rev-vdW-DF2//r2SCAN+rVV10 predicts that CF3COOH adsorbed on methyl-functionalized amorphous SiO₂ (model of SiOCH) with 2.8 Si-CH₃/nm² and 1.4 OH/nm² (1.45 nm² cell) (remark: not checked against measurements; one patch of a glass that a learned potential made; the slab may have a lower form) has a molecular adsorption energy, E(surface + molecule) − E(surface) − E(molecule) of -0.76 eV.
HSE06-D3(BJ)//r2SCAN+rVV10 predicts that HfCl4 adsorbed on a full inhibitor layer of aniline (bound by aniline + OH* → C6H6N* + H2O; 4.2 per nm²), less one molecule per cell, on amorphous HfO₂ surface bearing 6.7 OH groups per nm² (1.19 nm² cell) (remark: not checked against measurements; it binds more strongly between the inhibitors; one patch of a glass that a learned potential made) has a molecular adsorption energy, E(surface + molecule) − E(surface) − E(molecule) of -0.97 eV.
optB88-vdW//r2SCAN+rVV10 predicts that (dimethylamino)dimethyl(3,3,3-trifluoropropyl)silane adsorbed on amorphous Al₂O₃ surface bearing 7.2 OH groups per nm² (1.11 nm² cell) (remark: not checked against measurements; one patch of a glass that a learned potential made; the slab has a lower form) has a molecular adsorption energy, E(surface + molecule) − E(surface) − E(molecule) of -1.58 eV.
optB88-vdW//r2SCAN+rVV10 predicts that (tert-butyl)phosphine adsorbed on buckled-dimer p(2×2) phase of the clean (100) face of silicon (1.18 nm² cell) (remark: not checked against measurements) has a molecular adsorption energy, E(surface + molecule) − E(surface) − E(molecule) of -1.69 eV.
RPBE//r2SCAN+rVV10 gives ethanethiol adsorbed on clean (100) surface of TiN (1.16 nm² cell) (remark: not checked against measurements) a molecular adsorption energy, E(surface + molecule) − E(surface) − E(molecule) of 0.04 eV.
optB88-vdW//r2SCAN+rVV10 predicts that (2,4-dimethylpentadienyl)(ethylcyclopentadienyl)ruthenium adsorbed on a full inhibitor layer of butylphosphonic acid (bound by BuPO3H2 → PC4H10O3* + ½ H2; 5.7 per nm²), less one molecule per cell, on bare Ru(0001) (1.57 nm² cell) (remark: not checked against measurements; the reference layer relaxed to a lower form) has a molecular adsorption energy, E(surface + molecule) − E(surface) − E(molecule) of -0.76 eV.
r2SCAN+rVV10 gives MoO2Cl2 adsorbed on a full inhibitor layer of (dimethylamino)trimethylsilane (bound by SiMe3(NMe2) → SiC5H14N* + ½ H2; 2.0 per nm²), less one molecule per cell, on pristine Co(0001) (1.47 nm² cell) (remark: not checked against measurements) a molecular adsorption energy, E(surface + molecule) − E(surface) − E(molecule) of -2.83 eV.
optB88-vdW//r2SCAN+rVV10 predicts that NH3 adsorbed on a full inhibitor layer of acetylacetone (enol) (bound by Hacac → C5H7O2* + ½ H2; 2.7 per nm²) on bare W(110) (1.48 nm² cell) (remark: r2SCAN+rVV10 missed its lab check on layers' densities and losses) has a molecular adsorption energy, E(surface + molecule) − E(surface) − E(molecule) of -0.35 eV.
optB88-vdW//r2SCAN+rVV10 predicts that GaCl3 adsorbed on a full inhibitor layer of aniline (bound by aniline → C6H6N* + ½ H2; 2.6 per nm²) on bare Mo(110) (1.54 nm² cell) (remark: not checked against measurements) has a molecular adsorption energy, E(surface + molecule) − E(surface) − E(molecule) of -1.46 eV.
r2SCAN+rVV10 predicts that HfCl4 adsorbed on a full inhibitor layer of butanal (bound by butanal → C4H8O*; 0.9 per nm²) on amorphous Si₃N₄ surface with 4.3 NH₂ nm⁻² and 4.3 NH nm⁻² (1.16 nm² cell) (remark: not checked against measurements; one patch of a glass that a learned potential made; the slab has a lower form) has a molecular adsorption energy, E(surface + molecule) − E(surface) − E(molecule) of -1.92 eV.
optB88-vdW//r2SCAN+rVV10 gives H2 adsorbed on AlN(0001) terminated by 75% Al-NH₂ and 25% Al-NH₃, following the surface step N-H(s) + MoOCl₄ → N-MoOCl₃(s) + HCl (1.00 nm² cell) (remark: not checked against measurements; the polar slab has an unscreened field; the precursor's own reaction is doubtful; the reference surface relaxed to a lower form) a molecular adsorption energy, E(surface + molecule) − E(surface) − E(molecule) of -0.09 eV.
optB88-vdW//r2SCAN+rVV10 predicts that tricarbonyl(2,3-dimethylbutadiene)ruthenium adsorbed on bare C54-TiSi2(001) (1.57 nm² cell) (remark: not checked against measurements; the slab has a lower form) has a molecular adsorption energy, E(surface + molecule) − E(surface) − E(molecule) of -2.83 eV.